Computed values

MgCdO2 in R-3m | r2SCAN meta-GGA | conduction-band density of states effective mass 0.257 m_0 | lightest principal electron mass 0.241 m_0 | maximum directional electron effective mass 0.275 m_0 | energy separation to the next conduction band at the CBM 4.78 eV | hole DOS mass 10.628 m_0 | hole effective mass in the lightest direction 0.78 m_0
BiCdO2I in I4mm | r2SCAN meta-GGA | conduction-band density of states effective mass 0.48 m_0 | lightest principal electron mass 0.22 m_0 | maximum directional electron effective mass 2.29 m_0 | energy separation to the next conduction band at the CBM 1.96 eV | hole DOS mass 5.57 m_0 | hole effective mass in the lightest direction 0.66 m_0